Computed values

[r2SCAN meta-GGA] rock-salt HgS [Fm-3m]: volumetric mass density = 9.190 g/cc, ⟨dNN⟩ = 2.760 angstrom, a-axis lattice constant = 5.520 angstrom, mean Hg-site bond distance (CN = 6) = 2.760 angstrom [measured: HgS (phase not stated): density 8.1 g/cm³]
[HSEsol] Ca2Cu2Cr2TeS5 [Pm]: maximum site-projected spin moment = 3.067 Bohr magnetons
[r2SCAN meta-GGA] MgCd3Zn2Se6 [No. 156]: elastic stiffness constant C33 = 99.66 GPa, elastic stiffness constant C44 = 15.02 GPa, Hill-averaged Poisson ratio = 0.350, longitudinal wave velocity of the polycrystalline aggregate = 3.931 km/s, S-wave velocity of the polycrystalline material = 1.886 km/s, elastic-constant Debye temperature TD = 212.4 K
[mBEEF] Mn2CuCoSe4 [No. 111] (remark: doubtful: it includes the strain energy of another functional's geometry): formation enthalpy = -0.34 eV per atom